Q: What does r²SCAN+rVV10 give for an antipolar Pbca ZrO2 (100) slab in vacuum (6 cation layers) (top and bottom surfaces each with 1 HCl added per 27 Å², Miller indices of the 10.1 × 5.3 × 5.1 Å cell) (remark: not checked against measurements)?
A: The spacing between cation layers 1 and 2 (counted from the surface, mean of both faces) is 2.333 Å, the spacing between cation layers 2 and 3 (counted from the surface, mean of both faces) is 2.713 Å and the spacing between cation layers 3 and 4 (counted from the surface, mean of both faces) is 2.326 Å.